hexagonal Ni$_{3}$In, at 16 GPa by PBEsol+DMFT => long-time d-shell moment in the paramagnet (maximum over sites) 0.150 μ_B, largest equal-time local magnetic moment of any d shell 0.989 μ_B, mass enhancement m*/m 1.710
MnGe2SeTe2 in I4/mmm by PBEsol+DMFT (remark: not the ground state) => long-time d-shell moment in the paramagnet (maximum over sites) 4.835 μ_B, largest equal-time local magnetic moment of any d shell 4.852 μ_B
intermetallic HfFeCo$_{4}$ in F$\bar{4}$3m by PBEsol+DMFT => long-time d-shell moment in the paramagnet (maximum over sites) 2.526 μ_B, largest equal-time local magnetic moment of any d shell 2.746 μ_B
MnTiF$_{6}$ (manganese titanium fluoride) in Fm$\bar{3}$m, -1% biaxial strain in the (111) plane by PBEsol+DMFT => long-time d-shell moment in the paramagnet (maximum over sites) 4.891 μ_B, largest equal-time local magnetic moment of any d shell 4.902 μ_B
intermetallic HfMnCoPt in Pmmm, +1% biaxial strain in the (001) plane, other dimensions held by PBEsol+DMFT => long-time d-shell moment in the paramagnet (maximum over sites) 3.236 μ_B, largest equal-time local magnetic moment of any d shell 3.456 μ_B
FeCoIn in I4mm by PBEsol+DMFT => long-time d-shell moment in the paramagnet (maximum over sites) 2.184 μ_B, largest equal-time local magnetic moment of any d shell 2.507 μ_B
Mn$_{6}$O (manganese oxide) in P$\bar{3}$1m, -0.75% uniaxial strain along [11-20] by PBEsol+DMFT => long-time d-shell moment in the paramagnet (maximum over sites) 0.630 μ_B, largest equal-time local magnetic moment of any d shell 2.176 μ_B, mass enhancement m*/m 1.843
Co5SnAs2 in Immm by PBEsol+DMFT => long-time d-shell moment in the paramagnet (maximum over sites) 0.504 μ_B, largest equal-time local magnetic moment of any d shell 1.481 μ_B, mass enhancement m*/m 1.684
BaAg$_{2}$CuF$_{8}$ (barium silver copper fluoride) in I$\bar{4}$, at 15 GPa by PBEsol+DMFT => long-time d-shell moment in the paramagnet (maximum over sites) 0.974 μ_B, largest equal-time local magnetic moment of any d shell 0.990 μ_B
Pb$_{2}$Cr$_{3}$As$_{2}$O$_{2}$ in I$\bar{4}$m2, -3% biaxial strain in the (001) plane by PBEsol+DMFT => long-time d-shell moment in the paramagnet (maximum over sites) 3.700 μ_B, largest equal-time local magnetic moment of any d shell 3.800 μ_B
intermetallic MoFeIrPb in R3m, on the lattice of MoFeIrGe by PBEsol+DMFT => long-time d-shell moment in the paramagnet (maximum over sites) 1.900 μ_B, largest equal-time local magnetic moment of any d shell 2.352 μ_B, mass enhancement m*/m 3.146
intermetallic FePd$_{2}$Ni in P2/m, at 12 GPa by PBEsol+DMFT => long-time d-shell moment in the paramagnet (maximum over sites) 2.766 μ_B, largest equal-time local magnetic moment of any d shell 2.916 μ_B
NbMo2O6 in P42/mnm by PBEsol+DMFT => long-time d-shell moment in the paramagnet (maximum over sites) 0.355 μ_B, largest equal-time local magnetic moment of any d shell 1.677 μ_B, mass enhancement m*/m 1.515
Ni12In2AlGa in I4/mmm, -2.4% biaxial strain in the (001) plane, other dimensions held by PBEsol+DMFT => long-time d-shell moment in the paramagnet (maximum over sites) 0.169 μ_B, largest equal-time local magnetic moment of any d shell 1.005 μ_B, mass enhancement m*/m 1.679
MnSnSb$_{2}$O$_{8}$ in Cmmm by PBEsol+DMFT (remark: not the ground state) => long-time d-shell moment in the paramagnet (maximum over sites) 4.806 μ_B, largest equal-time local magnetic moment of any d shell 4.826 μ_B
intermetallic Mn$_{5}$Tl$_{2}$Al in I4/mmm by PBEsol+DMFT (remark: not the ground state) => long-time d-shell moment in the paramagnet (maximum over sites) 2.783 μ_B, largest equal-time local magnetic moment of any d shell 3.143 μ_B
intermetallic Ti$_{2}$CoZn in P4/mmm by PBEsol+DMFT => long-time d-shell moment in the paramagnet (maximum over sites) 0.448 μ_B, largest equal-time local magnetic moment of any d shell 1.683 μ_B, mass enhancement m*/m 1.506
intermetallic VRuCoAg in Pmmm by PBEsol+DMFT => long-time d-shell moment in the paramagnet (maximum over sites) 0.962 μ_B, largest equal-time local magnetic moment of any d shell 1.957 μ_B, mass enhancement m*/m 2.494
TaNbVWTe$_{8}$ in Cm, +4.5% biaxial strain in the (100) plane, other dimensions held by PBEsol+DMFT => long-time d-shell moment in the paramagnet (maximum over sites) 1.361 μ_B, largest equal-time local magnetic moment of any d shell 2.245 μ_B, mass enhancement m*/m 1.816
intermetallic Mn$_{3}$Pt in P$\bar{4}$m2, +4.5% biaxial strain in the (100) plane by PBEsol+DMFT => long-time d-shell moment in the paramagnet (maximum over sites) 3.335 μ_B, largest equal-time local magnetic moment of any d shell 3.548 μ_B
Fe$_{3}$TlGe$_{2}$ (iron thallium germanide) in P6/mmm by PBEsol+DMFT (remark: not the ground state) => long-time d-shell moment in the paramagnet (maximum over sites) 1.197 μ_B, largest equal-time local magnetic moment of any d shell 2.000 μ_B, mass enhancement m*/m 3.030
CaRu$_{2}$S$_{5}$O in Cm, -1% uniaxial strain along [100] by PBEsol+DMFT => long-time d-shell moment in the paramagnet (maximum over sites) 0.200 μ_B, largest equal-time local magnetic moment of any d shell 1.443 μ_B, mass enhancement m*/m 1.245
intermetallic RuNi$_{3}$Cu$_{2}$ in P3m1 by PBEsol+DMFT => long-time d-shell moment in the paramagnet (maximum over sites) 0.319 μ_B, largest equal-time local magnetic moment of any d shell 1.550 μ_B, mass enhancement m*/m 1.959
SrRuFeO$_{6}$ (strontium ruthenium iron oxide) in P$\bar{3}$1m by PBEsol+DMFT (remark: not the ground state) => long-time d-shell moment in the paramagnet (maximum over sites) 2.906 μ_B, largest equal-time local magnetic moment of any d shell 3.166 μ_B